| formula | case | method | remark | relaxation volume in charge state -1 with the Fermi level at the valence band maximum [Å3] | Ω$_{rel}$ for q = -1 with E$_F$ at the conduction-band minimum [Å3] | strain derivative of the defect formation energy, dE_f/dε, for biaxial tension in the (001) plane, q = -1, E$_F$ at the VBM [meV/%] | strain sensitivity of the defect formation energy under [100] uniaxial tensile stress, signed minimum over orientations (q = -1, Fermi level at VBM) [meV/%] | formation energy change per unit tensile strain under [100] uniaxial stress, highest value over orientations, q = -1, E$_F$ at the valence band maximum [meV/%] |
|---|---|---|---|---|---|---|---|---|
| 4H-silicon carbide | O-N pair (O$_{\mathrm{i}}$–N$_{\mathrm{C}}$), lowest-energy structure taken separately for each charge | DD-r2SCAN | not checked against measurements | 7.2 | 6.8 | -176 | -73 | -69 |